CCHOH adsorbed on Ru(0001) was studied in rev-vdW-DF2, where its minimum adsorbate–surface C–Ru distance equals 2.01 Å, its C-C bond length of the adsorbed species equals 1.40 Å, its C–H bond length in the adsorbate equals 1.09 Å, its C–O bond length in the adsorbate equals 1.35 Å and its O–H bond length in the adsorbate equals 0.99 Å.